carborundum (space group C2/m), (100) face, 5.0 Å film; GGA-PBEsol; surface formation energy 1.91 J m⁻²; vs measured: SiC (hexagonal, P63mc): mean surface energy = 3 J/m²
In2PAs (space group P3m1), neutral In_P defect, 36-atom cell, from the pure elements; GGA-PBE (remark: doubtful: it includes the strain energy of another functional's geometry); E_f 2.55 eV
cubic strontium tin oxide (space group Pm-3m); GGA-PBE; longitudinal wave velocity of the polycrystalline aggregate 6.543 km/s; transverse acoustic velocity vT in polycrystalline form 3.806 km/s; θD^el 522.8 K
aluminium thiophosphate (space group I222); HSE06; calculated max. energy gap near EF 3.410 eV; calculated E_LUMO − E_HOMO 3.410 eV
LiBiCl2Br2 (space group Cmmm), 2D form, 5 layers; r²SCAN+rVV10; calculated direct band gap 3.293 eV
MgZnSi2O6 (space group R3); revPBE+D3; directional harmonic mean hole mass ⟨1/mh*⟩⁻¹ 2.946 mₑ; mixing energy relative to ZnSiO3 and MgSiO3 in the R32 structure -10.20 meV atom⁻¹
TiW4 (space group Fmmm), (010) surface, 6.7 Å film; GGA-PBEsol; density of electronic states g(E) within roughly 0.2 eV on either side of the Fermi level 1.084 states/eV per atom
Bi2Te2Se (space group R-3m), 2D form, 1 layer; HSE06@PBE; electron affinity 4.27 eV